First-principles data

According to r²SCAN+rVV10 shifted to the HSE06 gap, RuOF2 (Pca21, no. 29) has a calculated energy difference ΔE (absorption onset minus band gap) of 0.14 eV, an energy at which direct absorption first reaches 10 per micrometre of 2.34 eV, an optical absorption coefficient for vertical transitions at a wavelength of 589 nm of 0.00 per μm and a maximum theoretical PV efficiency for a 0.5-micrometer-thick absorber (direct absorption only) of 15.0 %.